Calculated properties

Task: estimate the DFT (PBEsol) result for tetragonal Ag2As2CuFeO8 (space group P-4).
Answer: formation enthalpy -0.8 eV per atom

Task: estimate the hybrid DFT (HSE06) result for Ge substituting for Al (site 2 of 3) in InAl3P3As (space group P1) (1 in 12) (remark: doubtful: it includes the strain energy of another functional's geometry).
Answer: substitution energy 2.4 eV

Q: What does PET-OMat-S (machine-learned potential) give for the (100) facet of monoclinic AlGa4N3P2 (space group C2) (3.8 Å thin film)?
A: The surface energy γ is 1.4 J/m^2.

Task: estimate the MACE-MPA-0 (machine-learned potential) result for triclinic C4Ge3Si2Sn3 (space group P1) (remark: doubtful: it relaxed to a cell whose proportions differ from the given one's by over 8%).
Answer: bulk modulus K 70 GPa

Task: estimate the GAM result for the (010) facet of monoclinic Fe2O7P2 (space group P2_1/c) (9.8 Å thin film).
Answer: maximum local spin moment 3.644 μB

Q: What does r²SCAN+D3(BJ) give for Pt4Si (space group P4/nmm)?
A: The formation enthalpy is -0.5 eV per atom.

Q: What does SOGGA give for the (110) facet of monoclinic intermetallic Sr4RhAg2 (space group C2/m) (8.8 Å thin film)?
A: The E_vac − E_F is 2.4 eV.

Task: estimate the MACE-MPA-0 (machine-learned potential) result for hafnium incorporated on the scandium sublattice in tetragonal intermetallic ScRhAu2 (space group I4/mmm) (on 1 of 9 sublattice sites).
Answer: substitution energy -0.1 eV

Task: estimate the hybrid DFT (HSE06) result for a neutral vacancy on the tellurium sublattice (site 1 of 2) in monoclinic PSnTe2Y4 (space group P2/m) (vs. pure elements, 32 atoms/cell) (remark: doubtful: it includes the strain energy of another functional's geometry).
Answer: E_f 4.2 eV

Task: estimate the DFT (LDA) result for the (10-10) facet of hexagonal intermetallic ScZr2Zn6 (space group P6/mmm) (6.4 Å thin film).
Answer: E_vac − E_F 4.5 eV

Task: estimate the hybrid DFT (HSE06) result for bromine incorporated on the sulfur sublattice (site 1 of 2) in monoclinic Pb5S2SeTe2 (space group C2) (on 1 of 6 sublattice sites).
Answer: calculated maximum bandgap in the neighbourhood of the Fermi energy 0.754 eV and calculated HOMO-LUMO gap 0.000 eV

Task: estimate the SCAN+rVV10 result for La6In2Au10Ag3Ga9 (space group C2) (close pair) (remark: doubtful: it includes the strain energy of another functional's geometry).
Answer: energy of the pair relative to the two isolated defects 0.117 eV